Simulation summary

According to PBE+D3, Ba₂SrSi₆ (space group P3̄m1, No. 164) (remark: doubtful: it includes the strain energy of another functional's geometry) has an E_f of -0.39 eV per atom.